Simulation summary

- tetragonal Ba3MgN2O (space group P4/mmm, no. 123): SevenNet-0 (machine-learned potential) (remark: without LO-TO splitting) highest phonon wavenumber at q = 0 (without LO–TO splitting) 627 cm-1
- InGa6Sb7 (space group I-4m2): DFT (r2SCAN) E_form -0.22 eV per atom
- Ti4SiO (space group P2/m): DFT-PBEsol E_form -1.05 eV per atom
- rhombohedral Au2PtZn4 (space group R-3m, no. 166): DFT-PBEsol bulk resistivity at room temperature 9.7 micro-ohm cm